crystal  case  functional  remark  work function [eV]
SnAs2Se2Te2  sheet, on the lattice of SnSb2Se2Te2  rVV10  doubtful  5.06
RuOCl₂  ultrathin sheet, both in-plane lattice constants changed by -1%  DFT-PBE  -  5.63
HgSiCSe  ultrathin sheet, both in-plane lattice constants changed by +6%  PBEsol+SOC  doubtful  4.64
NbSe2  sheet, -1.2% biaxial strain in its plane  DFT-PBEsol  -  5.58
TaWSe₄  ultrathin sheet, in-plane uniaxial ε = +1%, ⊥ shortest lattice translation  DFT-PBE  -  5.31
TaS₂  ultrathin sheet  DFT-PBE  -  5.09
PbGeCTe  ultrathin sheet, both in-plane lattice constants changed by -2%  DFT-PBEsol  doubtful  3.13
AlVSe₄  ultrathin sheet, both in-plane lattice constants changed by +1.5%  DFT-PBE  -  5.57
ZrPtSe₃Te  ultrathin sheet  DFT-PBEsol  doubtful  4.55
Mo₂ReS₅Se  ultrathin sheet  WC  doubtful  4.43
PtSTe  ultrathin sheet  DFT-PBEsol  doubtful  4.08
CuO  sheet  WC  -  4.94
AgGaSSe  ultrathin sheet, cell parameters taken from InGaSSe  PBE+D4  doubtful  5.28
TaWTe₄  ultrathin sheet  DFT-PBEsol  -  4.92
Re₂SSe₃  ultrathin sheet  rSCAN  doubtful  4.63
WMoTe4  sheet, +1% biaxial strain in its plane  revPBE  -  4.32
PdNb₂S₆  ultrathin sheet  DFT-PBE  -  5.57
Nb₂Se₂STe  ultrathin sheet  DFT-PBEsol  doubtful  5.32
GeSb₂Se₄  ultrathin sheet  DFT-PBEsol  doubtful  4.88
SrHfTe₆  ultrathin sheet  DFT-PBEsol  doubtful  5.09
NbSeTe  ultrathin sheet, cell parameters taken from ReSeTe  hybrid DFT (HSE06)  doubtful: this k-mesh is coarse for a metal  5.05
Hf₃TiSe₄Te₄  ultrathin sheet  DFT-PBE  doubtful  4.87
TiSnSe₄  ultrathin sheet  PBE+SOC  -  5.68
ZrPbS₂Se₂  ultrathin sheet  DFT-PBEsol  doubtful  6.05
SbVSe₄  ultrathin sheet  PBE+rVV10L  not the ground state  5.40
MoReS₄  ultrathin sheet, -0.5% uniaxial strain along the shortest lattice vector  DFT-PBEsol  -  4.53
SnHgSeTe  ultrathin sheet  rev-vdW-DF2  doubtful  4.86
TaTe₂  ultrathin sheet, cell parameters taken from PtTe₂  revPBE  -  4.50
Sn2Se3Te  sheet, on the lattice of Pt2Se3Te  PBE+D3(BJ)  doubtful  5.03
ReSSe  ultrathin sheet  HSE03  doubtful: this k-mesh is coarse for a metal  4.57
WNBr  ultrathin sheet  DFT-PBEsol  doubtful  5.26
NbWS₄  ultrathin sheet, in-plane uniaxial ε = -1%, ⊥ shortest lattice translation  DFT-PBEsol  -  5.95